Simulation summary

Mg₃Sb₂ in P-3m1 by r2SCAN+rVV10 → d_NN(Mg–Sb) 2.81 Å